Formula; Method; Remark; Result
amorphous Zr87La13 oxide; r2SCAN with HSE06's shift; a learned potential made the glass; "theoretical optical band gap (Tauc) 5.12 eV; refractive index at a wavelength of 633 nm 2.170"
glassy Ge10Te48Se42 (at.%); r2SCAN with HSE06's shift; "a learned potential made the glass; this method failed a lab check: Tauc gap, between like materials"; theoretical optical band gap (Tauc) 0.918 eV
glassy Ge22Se13S65 (at.%); r²SCAN; a learned potential made the glass; static k value 5.69
indium zinc aluminum oxide glass (Zn/(In+Zn+Al) = 0.35, Al/(In+Zn+Al) = 0.1); r2SCAN+rVV10; a learned potential made the glass; "mass density 6.130 g/cc; E 99.3 GPa; ⟨CN_cation⟩ 4.95; average bond distance 2.072 angstrom; ΔE_form -1.85 eV atom⁻¹"
amorphous Si50Na26B24 oxide; r²SCAN; a learned potential made the glass; static k value 5.21
glassy (Ga2O3)0.278(ZnO)0.496(In2O3)0.226; r2SCAN+rVV10; a learned potential made the glass; "mass density 5.840 g/cc; E 105 GPa; ⟨CN_cation⟩ 4.73; average bond distance 2.008 angstrom; ΔE_form -1.80 eV atom⁻¹"
glassy In2O3–Ga2O3 (95 mol% In2O3, 5 mol% Ga2O3); r2SCAN with HSE06's shift; a learned potential made the glass; refractive index at a wavelength of 633 nm 2.148
glassy Ag5Sb21S74 (at.%); r2SCAN+rVV10; a learned potential made the glass; "mass density 3.445 g/cc; E 17.4 GPa; average bond distance 2.380 angstrom; ΔE_form -0.0479 eV atom⁻¹"
glassy Hf0.8Y0.12Sr0.08O1.697N0.108; r2SCAN with HSE06's shift; a learned potential made the glass; "theoretical optical band gap (Tauc) 4.61 eV; refractive index at a wavelength of 633 nm 2.065"
glassy Ge29Sb18Se53 (at.%); r2SCAN with HSE06's shift; a learned potential made the glass; refractive index at a wavelength of 1550 nm 3.313
glassy Zr0.73Hf0.27O1.687N0.209; r²SCAN; a learned potential made the glass; static k value 23.5
glassy (SiO2)0.578(B2O3)0.108(ZnO)0.217(K2O)0.096; r²SCAN; a learned potential made the glass; static k value 5.80
glassy Si0.63Y0.25Al0.12O1.253N0.374; r2SCAN with HSE06's shift; a learned potential made the glass; "theoretical optical band gap (Tauc) 5.38 eV; refractive index at a wavelength of 633 nm 1.783"
glassy (Ta2O5)0.73(La2O3)0.27; r2SCAN+rVV10; a learned potential made the glass; "mass density 7.248 g/cc; E 82.2 GPa; ⟨CN_cation⟩ 6.14; average bond distance 2.142 angstrom; ΔE_form -3.24 eV atom⁻¹"
glassy (Al2O3)0.299(ZrO2)0.39(SiO2)0.195(HfO2)0.117; r2SCAN+rVV10; a learned potential made the glass; "mass density 4.497 g/cc; E 134 GPa; ⟨CN_cation⟩ 5.20; average bond distance 1.944 angstrom; ΔE_form -3.35 eV atom⁻¹"
glassy (HfO2)0.627(La2O3)0.307(ZrO2)0.065; r2SCAN+rVV10; a learned potential made the glass; "mass density 7.650 g/cc; E 103 GPa; ⟨CN_cation⟩ 6.64; average bond distance 2.303 angstrom; ΔE_form -3.76 eV atom⁻¹"
glassy (Al2O3)0.481(SiO2)0.37(HfO2)0.148; r²SCAN; a learned potential made the glass; static k value 8.06
amorphous Zn53In27Si20 oxide; r2SCAN+rVV10; a learned potential made the glass; "mass density 5.283 g/cc; E 87.6 GPa; ⟨CN_cation⟩ 4.51; average bond distance 1.978 angstrom; ΔE_form -1.97 eV atom⁻¹"
glassy Hf0.66Zr0.24Al0.1O1.517N0.289; r²SCAN; a learned potential made the glass; static k value 20.8
amorphous As50Sb14Se36; r²SCAN; a learned potential made the glass; static k value 17.1
amorphous Ge22Se39Te39; r2SCAN with HSE06's shift; a learned potential made the glass; refractive index at a wavelength of 1550 nm 3.300
glassy (La2O3)0.905(HfO2)0.095; r2SCAN+rVV10; a learned potential made the glass; "mass density 6.369 g/cc; E 74.4 GPa; ⟨CN_cation⟩ 6.33; average bond distance 2.436 angstrom; ΔE_form -3.65 eV atom⁻¹"
glassy (In2O3)0.695(SiO2)0.305; r²SCAN; a learned potential made the glass; static k value 14.3
amorphous Ge27S40Se33; r2SCAN+rVV10; a learned potential made the glass; "mass density 3.311 g/cc; E 12.2 GPa; average CN 2.54; average bond distance 2.286 angstrom; ΔE_form -0.192 eV atom⁻¹"